DFT results

According to r²SCAN, GaRbO₂ (No. 61) has an electron occupation of the 4p subshell per rubidium atom of 5.9, a centre of gravity of the occupied Rb 4p states with respect to the top of the valence band of -9.19 eV, an electron occupation of the 4s subshell per gallium atom of 0.5, a centre of gravity of the occupied Ga 4s states with respect to the top of the valence band of -5.07 eV, an electron occupation of the 4p subshell per gallium atom of 0.9 and a centre of gravity of the occupied Ga 4p states with respect to the top of the valence band of -2.89 eV.

According to r²SCAN, Sn₄GaPd₃Sr₂ (No. 115) has an electron occupation of the 5s subshell per tin atom of 1.4, an occupied Sn 5s band centre relative to E_F of -7.53 eV, an electron occupation of the 5p subshell per tin atom of 2.9 and an occupied Sn 5p band centre relative to E_F of -2.82 eV.

At the r²SCAN level, Cs2Pd(CO3)2 (C2/m) shows an electron occupation of the 5p subshell per cesium atom of 6.0, a centre of gravity of the occupied Cs 5p states with respect to the top of the valence band of -7.15 eV, an electron occupation of the 4d subshell per palladium atom of 8.6, a centre of gravity of the occupied Pd 4d states with respect to the top of the valence band of -1.71 eV, an electron occupation of the 2p subshell per carbon atom of 1.4 and a centre of gravity of the occupied C 2p states with respect to the top of the valence band of -6.74 eV.

At the r²SCAN level, Ag₂Pd₃Sr (No. 191) shows an electron occupation of the 4d subshell per palladium atom of 9.5, an occupied Pd 4d band centre relative to E_F of -2.19 eV, an electron occupation of the 4d subshell per silver atom of 9.9 and an occupied Ag 4d band centre relative to E_F of -4.70 eV.

According to r²SCAN, Hg₁₁K₃ (No. 71) has an electron occupation of the 3p subshell per potassium atom of 6.0, an occupied K 3p band centre relative to E_F of -15.35 eV, an electron occupation of the 5d subshell per mercury atom of 10 and an occupied Hg 5d band centre relative to E_F of -7.42 eV.

According to r²SCAN, Sn₂Li₂S₃ (No. 12) has an electron occupation of the 5s subshell per tin atom of 1.8, a centre of gravity of the occupied Sn 5s states with respect to the top of the valence band of -5.95 eV, an electron occupation of the 5p subshell per tin atom of 1.7, an electron occupation of the 3p subshell per sulfur atom of 4.9 and a centre of gravity of the occupied S 3p states with respect to the top of the valence band of -3.17 eV.

According to r2SCAN+U, RaCe2Mn2O7 (I4/mmm) has an electron occupation of the 2p subshell per oxygen atom of 5.0 and an occupied O 2p band centre relative to E_F of -3.96 eV.

At the r2SCAN+U level, Co₂GdBaO₅ (No. 123) shows an electron occupation of the 3d subshell per cobalt atom of 7.1, an occupied Co 3d band centre relative to E_F of -3.32 eV, an electron occupation of the 2p subshell per oxygen atom of 5.1 and an occupied O 2p band centre relative to E_F of -2.91 eV.

According to r²SCAN, ScGeNbO₆ (No. 102) has an electron occupation of the 4d subshell per niobium atom of 2.5, a centre of gravity of the occupied Nb 4d states with respect to the top of the valence band of -4.05 eV, an electron occupation of the 2p subshell per oxygen atom of 4.9 and a centre of gravity of the occupied O 2p states with respect to the top of the valence band of -2.74 eV.

At the r²SCAN level, CrKSe₂ (No. 166) shows an electron occupation of the 3p subshell per potassium atom of 6.0, a centre of gravity of the occupied K 3p states with respect to the top of the valence band of -14.16 eV, an electron occupation of the 3d subshell per chromium atom of 4.7, a centre of gravity of the occupied Cr 3d states with respect to the top of the valence band of -1.93 eV, an electron occupation of the 4p subshell per selenium atom of 4.9 and a centre of gravity of the occupied Se 4p states with respect to the top of the valence band of -2.39 eV.

At the r²SCAN level, Fe₂AsTe₃ (No. 6) shows an electron occupation of the 3d subshell per iron atom of 7.0, an occupied Fe 3d band centre relative to E_F of -1.90 eV, an electron occupation of the 4s subshell per arsenic atom of 1.8, an occupied As 4s band centre relative to E_F of -11.09 eV, an electron occupation of the 4p subshell per arsenic atom of 3.6 and an occupied As 4p band centre relative to E_F of -3.37 eV.

At the r2SCAN+U level, VCd₂Tl₃F₉ (No. 164) shows an electron occupation of the 6s subshell per thallium atom of 1.9, a centre of gravity of the occupied Tl 6s states with respect to the top of the valence band of -5.62 eV, an electron occupation of the 6p subshell per thallium atom of 0.4, a centre of gravity of the occupied Tl 6p states with respect to the top of the valence band of -6.31 eV, an electron occupation of the 4d subshell per cadmium atom of 9.9 and a centre of gravity of the occupied Cd 4d states with respect to the top of the valence band of -9.01 eV.

At the r2SCAN+rVV10 level, BiCdSr₂Sb (No. 36) shows an electron occupation of the 4d subshell per cadmium atom of 10, a centre of gravity of the occupied Cd 4d states with respect to the top of the valence band of -9.00 eV, an electron occupation of the 6s subshell per bismuth atom of 1.8, a centre of gravity of the occupied Bi 6s states with respect to the top of the valence band of -10.51 eV, an electron occupation of the 6p subshell per bismuth atom of 4.7 and a centre of gravity of the occupied Bi 6p states with respect to the top of the valence band of -1.67 eV.

According to r²SCAN, Sn₂CuNiLa (No. 129) has an electron occupation of the 5d subshell per lanthanum atom of 2.3, an occupied La 5d band centre relative to E_F of -2.35 eV, an electron occupation of the 4f subshell per lanthanum atom of 0.2, an occupied La 4f band centre relative to E_F of -1.58 eV, an electron occupation of the 3d subshell per nickel atom of 8.9 and an occupied Ni 3d band centre relative to E_F of -1.87 eV.

At the r²SCAN level, In₄PtPdNa₂ (No. 38) shows an electron occupation of the 4d subshell per palladium atom of 9.4, an occupied Pd 4d band centre relative to E_F of -3.04 eV, an electron occupation of the 5d subshell per platinum atom of 9.1, an occupied Pt 5d band centre relative to E_F of -3.07 eV, an electron occupation of the 5s subshell per indium atom of 1.2 and an occupied In 5s band centre relative to E_F of -5.57 eV.

At the r²SCAN level, Y₃GeO₈H₃ (No. 11) shows an electron occupation of the 4d subshell per yttrium atom of 1.1, a centre of gravity of the occupied Y 4d states with respect to the top of the valence band of -2.46 eV, an electron occupation of the 4s subshell per germanium atom of 0.6, a centre of gravity of the occupied Ge 4s states with respect to the top of the valence band of -6.53 eV, an electron occupation of the 4p subshell per germanium atom of 0.9 and a centre of gravity of the occupied Ge 4p states with respect to the top of the valence band of -3.72 eV.

At the r²SCAN level, Pr₄N₂Se₃ (No. 15) shows an electron occupation of the 5d subshell per praseodymium atom of 1.7, a centre of gravity of the occupied Pr 5d states with respect to the top of the valence band of -2.23 eV, an electron occupation of the 2p subshell per nitrogen atom of 4.0, a centre of gravity of the occupied N 2p states with respect to the top of the valence band of -1.21 eV, an electron occupation of the 4p subshell per selenium atom of 4.7 and a centre of gravity of the occupied Se 4p states with respect to the top of the valence band of -1.88 eV.

At the r2SCAN+rVV10 level, MnGdTlSe₃ (No. 63) shows an electron occupation of the 3d subshell per manganese atom of 5.3, a centre of gravity of the occupied Mn 3d states with respect to the top of the valence band of -2.72 eV, an electron occupation of the 4p subshell per selenium atom of 4.7 and a centre of gravity of the occupied Se 4p states with respect to the top of the valence band of -2.19 eV.

At the r²SCAN level, RuCo₂Mo (No. 25) shows an electron occupation of the 4d subshell per molybdenum atom of 5.3, an occupied Mo 4d band centre relative to E_F of -3.03 eV, an electron occupation of the 3d subshell per cobalt atom of 7.7, an occupied Co 3d band centre relative to E_F of -2.64 eV, an electron occupation of the 4d subshell per ruthenium atom of 7.3 and an occupied Ru 4d band centre relative to E_F of -3.21 eV.

At the r²SCAN level, delta-AuSn (P63/mmc) shows an electron occupation of the 5d subshell per gold atom of 9.6, an occupied Au 5d band centre relative to E_F of -5.22 eV, an electron occupation of the 5s subshell per tin atom of 1.7, an occupied Sn 5s band centre relative to E_F of -7.13 eV, an electron occupation of the 5p subshell per tin atom of 2.6 and an occupied Sn 5p band centre relative to E_F of -3.49 eV.

At the r²SCAN level, Cu₁₀MgY (No. 47) shows an electron occupation of the 4d subshell per yttrium atom of 2.3, an occupied Y 4d band centre relative to E_F of -2.96 eV, an electron occupation of the 3d subshell per copper atom of 9.8 and an occupied Cu 3d band centre relative to E_F of -3.22 eV.

At the r2SCAN+rVV10 level, CsAuBrCl2 (I4/mmm) shows an electron occupation of the 3p subshell per chlorine atom of 5.5 and a centre of gravity of the occupied Cl 3p states with respect to the top of the valence band of -2.76 eV.

At the r²SCAN level, RaCl₂·H₂O (No. 62) shows an electron occupation of the 2p subshell per oxygen atom of 5.1, a centre of gravity of the occupied O 2p states with respect to the top of the valence band of -3.95 eV, an electron occupation of the 1s subshell per hydrogen atom of 0.4, a centre of gravity of the occupied H 1s states with respect to the top of the valence band of -6.64 eV, an electron occupation of the 3p subshell per chlorine atom of 5.8 and a centre of gravity of the occupied Cl 3p states with respect to the top of the valence band of -0.71 eV.

According to r2SCAN+U, CrLaSbO₆ (No. 9) has an electron occupation of the 5s subshell per antimony atom of 0.7, a centre of gravity of the occupied Sb 5s states with respect to the top of the valence band of -7.84 eV, an electron occupation of the 5p subshell per antimony atom of 1.0, a centre of gravity of the occupied Sb 5p states with respect to the top of the valence band of -4.77 eV, an electron occupation of the 2p subshell per oxygen atom of 4.9 and a centre of gravity of the occupied O 2p states with respect to the top of the valence band of -2.63 eV.